formula & symmetry & case & method & result \\
\hline
CuPt₇Sn₈Te₈ & P1, no. 1 & - & r2SCAN+rVV10 & bulk modulus 100 GPa \\
Nb₅WOs₂ & R-3m, no. 166 & (01-12) slab & DFT-r2SCAN & surface energy 3.18 J m-2 \\
TiGeSb & Pnma, no. 62 & - & DFT-r2SCAN & E_f -0.40 eV atom⁻¹ \\
ScAuGe & P6₃mc, no. 186 & (0001) slab & DFT-r2SCAN & surface energy 1.31 J m-2 \\
MnCoSb & P4/nmm, no. 129 & - & DFT-r2SCAN & E_f -0.17 eV atom⁻¹ \\
LiCa₄B₃N₆ & Im-3m, no. 229 & - & r2SCAN+U ΔSCF, scaled to measurement & predicted lowest Ce³⁺ 4f → 5d excitation energy 2.52 eV \\
moissanite-6H (silicon carbide) & - & - & DD-r2SCANH & excess of the smallest direct bandgap over the fundamental bandgap at the DD-r2SCANH level 1.21 eV \\
Hf₃Ta₂W₂B₆C₄ & P-6m2, no. 187 & - & DFT-r2SCAN & bulk modulus 297 GPa \\
Ti₂NbO₃ & P4/mmm, no. 123 & - & DFT-r2SCAN & density ρ 5.65 g/cm3; energy relative to the most stable decomposition products 100 meV atom⁻¹; atomisation energy per atom 6.59 eV atom⁻¹; total DOS at the Fermi energy 0.57 per eV per atom \\
IrCuAl₂ & Fm-3m, no. 225 & (110) slab & learned potential, on a structure that it relaxed and DFT didn't & E_ads of CO (MLIP energy and geometry, no DFT relaxation) -1.22 eV \\
Co₅SiB₂ & I4/mcm, no. 140 & (103) slab & DFT-r2SCAN & surface energy 2.48 J m-2 \\
Na₂Li₈O₅ & P4/nmm, no. 129 & - & evGW0 from r2SCAN & lowest direct quasiparticle bandgap at the evGW₀ level 7.52 eV \\
Cu₄Al₄TeS₇ & Pm, no. 6 & H interstitial defect & the study of a defect (r2SCAN, against HSE06's band edges) & E_form (mid-gap Fermi level, growth conditions favoring the defect) 1.12 eV \\
Ga₁₀As₁₃I₃ & Pm-3, no. 200 & - & DFT-r2SCAN & density ρ 5.53 g/cm3; energy relative to the most stable decomposition products 175 meV atom⁻¹; atomisation energy per atom 2.90 eV atom⁻¹; total DOS at the Fermi energy 0.07 per eV per atom \\
Sn3Nb4O16 & C2/m & - & DFT-HSE06 & mean atomic volume 12.3 Å^3/atom \\
Pt₆Ga₅Al & P-62m, no. 189 & - & DFT-r2SCAN & bulk modulus 158 GPa \\